At the HSE06 + spin-orbit coupling level, conduction electrons in ordered Hf0.25Zr0.75O2 in No. 1 shows a Seebeck coefficient at 900 K (doping 1e+18 per cm³) of -839 μV/K, a Seebeck coefficient at 900 K (doping 1e+19 per cm³) of -641 μV/K, a Seebeck coefficient at 900 K (doping 1e+20 per cm³) of -443 μV/K and a Seebeck coefficient at 900 K (doping 1e+21 per cm³) of -248 μV/K.
According to r²SCAN + spin-orbit coupling, electrons in Li4Ca3Si2N6 in C2/m has a Seebeck coefficient at 900 K (doping 1e+18 per cm³) of -635 μV/K, a Seebeck coefficient at 900 K (doping 1e+19 per cm³) of -437 μV/K, a Seebeck coefficient at 900 K (doping 1e+20 per cm³) of -242 μV/K and a Seebeck coefficient at 900 K (doping 1e+21 per cm³) of -79 μV/K.
At the HSE06 + spin-orbit coupling level, hole carriers in tin(II) oxide carbodiimide in No. 56 shows a Seebeck coefficient at 900 K (doping 1e+18 per cm³) of 581 μV/K, a Seebeck coefficient at 900 K (doping 1e+19 per cm³) of 384 μV/K, a Seebeck coefficient at 900 K (doping 1e+20 per cm³) of 196 μV/K and a Seebeck coefficient at 900 K (doping 1e+21 per cm³) of 67 μV/K.
According to HSE06 + spin-orbit coupling, conduction electrons in Zn2Mo3O8 (zinc molybdenum oxide) in No. 186 (remark: The electrons are so heavy that they may hop rather than move in bands, which the calculation assumes) has a Seebeck coefficient at 900 K (doping 1e+18 per cm³) of -849 μV/K, a Seebeck coefficient at 900 K (doping 1e+19 per cm³) of -650 μV/K, a Seebeck coefficient at 900 K (doping 1e+20 per cm³) of -452 μV/K and a Seebeck coefficient at 900 K (doping 1e+21 per cm³) of -252 μV/K.
At the HSE06 level, conduction electrons in intermetallic HoMgIn in No. 189 shows a Seebeck coefficient at 900 K (doping 1e+18 per cm³) of -27 μV/K, a Seebeck coefficient at 900 K (doping 1e+19 per cm³) of -27 μV/K, a Seebeck coefficient at 900 K (doping 1e+20 per cm³) of -28 μV/K and a Seebeck coefficient at 900 K (doping 1e+21 per cm³) of -33 μV/K.
According to r²SCAN + spin-orbit coupling, conduction electrons in Sr2CaP4 (strontium calcium phosphide) in No. 43 (remark: The undoped crystal's own electrons and holes change the coefficient by 10 μV/K or more up to 10¹⁸ per cm³ at 900 K, and the second set's often at heavier doping and lower temperature too. Those values hang on the gap, and on giving electrons and holes the same relaxation time. r2SCAN usually makes a gap too narrow. HSE06 gives these bands a gap of 1.50 eV) has a Seebeck coefficient at 900 K (doping 1e+18 per cm³) of -610 μV/K, a Seebeck coefficient at 900 K (doping 1e+19 per cm³) of -493 μV/K, a Seebeck coefficient at 900 K (doping 1e+20 per cm³) of -300 μV/K and a Seebeck coefficient at 900 K (doping 1e+21 per cm³) of -123 μV/K.
At the r²SCAN + spin-orbit coupling level, conduction electrons in BaLa2Ti3O10 (barium lanthanum titanium oxide) in No. 63 shows a Seebeck coefficient at 900 K (doping 1e+18 per cm³) of -580 μV/K, a Seebeck coefficient at 900 K (doping 1e+19 per cm³) of -381 μV/K, a Seebeck coefficient at 900 K (doping 1e+20 per cm³) of -186 μV/K and a Seebeck coefficient at 900 K (doping 1e+21 per cm³) of -73 μV/K.
At the r²SCAN + spin-orbit coupling level, conduction electrons in CdInPS in No. 160 shows a Seebeck coefficient at 900 K (doping 1e+18 per cm³) of -370 μV/K, a Seebeck coefficient at 900 K (doping 1e+19 per cm³) of -187 μV/K and a Seebeck coefficient at 900 K (doping 1e+20 per cm³) of -68 μV/K.
According to r²SCAN + spin-orbit coupling, conduction electrons in ordered Mg0.5Hg0.5Te in No. 31 has a Seebeck coefficient at 900 K (doping 1e+18 per cm³) of -367 μV/K, a Seebeck coefficient at 900 K (doping 1e+19 per cm³) of -192 μV/K and a Seebeck coefficient at 900 K (doping 1e+20 per cm³) of -84 μV/K.
At the HSE06 + spin-orbit coupling level, hole carriers in Zn3WN4 (zinc tungsten nitride) in No. 121 shows a Seebeck coefficient at 900 K (doping 1e+18 per cm³) of 811 μV/K, a Seebeck coefficient at 900 K (doping 1e+19 per cm³) of 612 μV/K, a Seebeck coefficient at 900 K (doping 1e+20 per cm³) of 414 μV/K and a Seebeck coefficient at 900 K (doping 1e+21 per cm³) of 221 μV/K.
According to r²SCAN + spin-orbit coupling, hole carriers in BaTeS3 in No. 62 has a Seebeck coefficient at 900 K (doping 1e+18 per cm³) of 754 μV/K, a Seebeck coefficient at 900 K (doping 1e+19 per cm³) of 556 μV/K, a Seebeck coefficient at 900 K (doping 1e+20 per cm³) of 359 μV/K and a Seebeck coefficient at 900 K (doping 1e+21 per cm³) of 169 μV/K.
According to r²SCAN + spin-orbit coupling, conduction electrons in CsCl-type strontium sulfide has a Seebeck coefficient at 900 K (doping 1e+18 per cm³) of -642 μV/K, a Seebeck coefficient at 900 K (doping 1e+19 per cm³) of -445 μV/K, a Seebeck coefficient at 900 K (doping 1e+20 per cm³) of -257 μV/K and a Seebeck coefficient at 900 K (doping 1e+21 per cm³) of -114 μV/K.
According to r²SCAN + spin-orbit coupling, conduction electrons in ScSbO4 in No. 65 has a Seebeck coefficient at 900 K (doping 1e+18 per cm³) of -518 μV/K, a Seebeck coefficient at 900 K (doping 1e+19 per cm³) of -322 μV/K and a Seebeck coefficient at 900 K (doping 1e+20 per cm³) of -146 μV/K.
According to r²SCAN + spin-orbit coupling, hole carriers in Ca2Al(SO4)2ClF2·4H2O in No. 87 (remark: The holes are so heavy that they may hop rather than move in bands, which the calculation assumes) has a Seebeck coefficient at 900 K (doping 1e+18 per cm³) of 848 μV/K, a Seebeck coefficient at 900 K (doping 1e+19 per cm³) of 650 μV/K, a Seebeck coefficient at 900 K (doping 1e+20 per cm³) of 451 μV/K and a Seebeck coefficient at 900 K (doping 1e+21 per cm³) of 254 μV/K.
According to HSE06 + spin-orbit coupling, hole carriers in lithium pyrosilicate in No. 113 (remark: The holes are so heavy that they may hop rather than move in bands, which the calculation assumes) has a Seebeck coefficient at 900 K (doping 1e+18 per cm³) of 883 μV/K, a Seebeck coefficient at 900 K (doping 1e+19 per cm³) of 684 μV/K, a Seebeck coefficient at 900 K (doping 1e+20 per cm³) of 486 μV/K and a Seebeck coefficient at 900 K (doping 1e+21 per cm³) of 288 μV/K.
According to HSE06 + spin-orbit coupling, conduction electrons in TiSnO3 (titanium tin oxide) in No. 11 has a Seebeck coefficient at 900 K (doping 1e+18 per cm³) of -848 μV/K, a Seebeck coefficient at 900 K (doping 1e+19 per cm³) of -650 μV/K, a Seebeck coefficient at 900 K (doping 1e+20 per cm³) of -452 μV/K and a Seebeck coefficient at 900 K (doping 1e+21 per cm³) of -255 μV/K.
According to r²SCAN + spin-orbit coupling, hole carriers in Rh3InSnSe2 (rhodium indium tin selenide) in No. 166 (remark: The undoped crystal's own electrons and holes change the coefficient by 10 μV/K or more up to 10²⁰ per cm³ at 300 K, up to 10²¹ at 600 K and up to 10²¹ at 900 K, and the second set's often at heavier doping and lower temperature too. Those values, of which some even have their sign reversed, hang on the overlap, and on giving electrons and holes the same relaxation time. r2SCAN can close a real gap. HSE06 gives these bands no gap) has a Seebeck coefficient at 900 K (doping 1e+18 per cm³) of -8 μV/K, a Seebeck coefficient at 900 K (doping 1e+19 per cm³) of -8 μV/K, a Seebeck coefficient at 900 K (doping 1e+20 per cm³) of -4 μV/K and a Seebeck coefficient at 900 K (doping 1e+21 per cm³) of 32 μV/K.
According to HSE06 + spin-orbit coupling, hole carriers in C12H2AgBr2N4 in No. 2 has a Seebeck coefficient at 900 K (doping 1e+18 per cm³) of 54 μV/K, a Seebeck coefficient at 900 K (doping 1e+19 per cm³) of 113 μV/K, a Seebeck coefficient at 900 K (doping 1e+20 per cm³) of 265 μV/K and a Seebeck coefficient at 900 K (doping 1e+21 per cm³) of 87 μV/K.
According to HSE06 + spin-orbit coupling, conduction electrons in hafnium oxide phosphate in No. 64 has a Seebeck coefficient at 900 K (doping 1e+18 per cm³) of -763 μV/K, a Seebeck coefficient at 900 K (doping 1e+19 per cm³) of -564 μV/K, a Seebeck coefficient at 900 K (doping 1e+20 per cm³) of -366 μV/K and a Seebeck coefficient at 900 K (doping 1e+21 per cm³) of -163 μV/K.
At the HSE06 + spin-orbit coupling level, conduction electrons in Ba3MgSi2O8 in No. 147 shows a Seebeck coefficient at 900 K (doping 1e+18 per cm³) of -711 μV/K, a Seebeck coefficient at 900 K (doping 1e+19 per cm³) of -513 μV/K, a Seebeck coefficient at 900 K (doping 1e+20 per cm³) of -316 μV/K and a Seebeck coefficient at 900 K (doping 1e+21 per cm³) of -124 μV/K.
According to r²SCAN + spin-orbit coupling, conduction electrons in ruarsite (RuAsS) in No. 14 (remark: The undoped crystal's own electrons and holes change the coefficient by 10 μV/K or more up to 10¹⁹ per cm³ at 900 K, and the second set's often at heavier doping and lower temperature too. Those values hang on the gap, and on giving electrons and holes the same relaxation time. r2SCAN usually makes a gap too narrow. HSE06 gives these bands a gap of 1.51 eV) has a Seebeck coefficient at 900 K (doping 1e+18 per cm³) of -187 μV/K, a Seebeck coefficient at 900 K (doping 1e+19 per cm³) of -544 μV/K, a Seebeck coefficient at 900 K (doping 1e+20 per cm³) of -376 μV/K and a Seebeck coefficient at 900 K (doping 1e+21 per cm³) of -199 μV/K.
According to HSE06 + spin-orbit coupling, holes in TiO2(B) in C2/m (remark: The holes are so heavy that they may hop rather than move in bands, which the calculation assumes) has a Seebeck coefficient at 900 K (doping 1e+18 per cm³) of 878 μV/K, a Seebeck coefficient at 900 K (doping 1e+19 per cm³) of 680 μV/K, a Seebeck coefficient at 900 K (doping 1e+20 per cm³) of 482 μV/K and a Seebeck coefficient at 900 K (doping 1e+21 per cm³) of 284 μV/K.
At the HSE06 + spin-orbit coupling level, conduction electrons in ZnWN2 (zinc tungsten nitride) in No. 194 shows a Seebeck coefficient at 900 K (doping 1e+18 per cm³) of -601 μV/K, a Seebeck coefficient at 900 K (doping 1e+19 per cm³) of -497 μV/K, a Seebeck coefficient at 900 K (doping 1e+20 per cm³) of -302 μV/K and a Seebeck coefficient at 900 K (doping 1e+21 per cm³) of -128 μV/K.
At the r²SCAN + spin-orbit coupling level, conduction electrons in ilmenite-type cadmium metastannate shows a Seebeck coefficient at 900 K (doping 1e+18 per cm³) of -437 μV/K, a Seebeck coefficient at 900 K (doping 1e+19 per cm³) of -245 μV/K and a Seebeck coefficient at 900 K (doping 1e+20 per cm³) of -90 μV/K.